Computed values

Within DFT (PBEsol), orthorhombic MnFeCoNi (Pmmm, no. 47) is found to have a magnetic moment per atom of 2.17 μ_B/atom. When MnFeCoNi (fcc, Fm-3m) is measured, the saturation moment per atom is 0.19 μB (as-cast, not at 0 K).
Within DFT (r2SCAN), rhombohedral BaV2Sb2O7 (R32, no. 155) is found to have a magnetic moment per atom of 0.00 μ_B/atom.
EuOs2Ga10 (Cmcm) was studied in PBE+U, where its magnetic moment per atom equals 0.00 μ_B/atom.
orthorhombic Fe5Co2Pd2Ni (Amm2, no. 38) was studied in SCAN, where its magnetic moment per atom equals 2.00 μ_B/atom.
BaSrMn2O6 (P-6m2) (-1.2% uniaxial strain along [1-100]) was studied in rSCAN (remark: not the ground state), where its magnetic moment per atom equals 0.60 μ_B/atom.
Within DFT (PBEsol), orthorhombic FeCoPdCu (Pmmm, no. 47) (ε_biax = -1.5% in the (001) plane) is found to have a magnetic moment per atom of 1.21 μ_B/atom.
Within DFT (PBE), Fe6AlBiN2 (Fm-3m) is found to have a magnetic moment per atom of 1.16 μ_B/atom.
HFeO2 (P-1) (at 4 GPa) was studied in DFT (LDA), where its magnetic moment per atom equals 0.00 μ_B/atom.
Within DFT (PBEsol), trigonal FeNi2O3 (P-3m1, no. 164) (ε_biax = +0.8% in the (10-10) plane) (remark: not the ground state) is found to have a magnetic moment per atom of 1.16 μ_B/atom.
Within RPBE, Cs2ReCl6 (Fm-3m) is found to have a magnetic moment per atom of 0.33 μ_B/atom.
MnFePtPd (Cmmm) (on the lattice of MnFePtNi) was studied in AM05, where its magnetic moment per atom equals 1.43 μ_B/atom.
Within DFT (PBEsol), orthorhombic MnFePtCo (Pmmm, no. 47) (ε_biax = -1% in the (100) plane) is found to have a magnetic moment per atom of 0.00 μ_B/atom.
Within PBE+U, EuYSi4N7 (P63mc) is found to have a magnetic moment per atom of 0.54 μ_B/atom.
Pb2AsVO6 (P4/mmm) was studied in DFT (PBEsol), where its magnetic moment per atom equals 0.11 μ_B/atom.
hexagonal Ge3Cr2As4 (P63/mmc, no. 194) was studied in DFT (PBE), where its magnetic moment per atom equals 0.64 μ_B/atom.
rhombohedral PbMnI4 (R-3m, no. 166) was studied in r2SCAN+rVV10, where its magnetic moment per atom equals 0.83 μ_B/atom.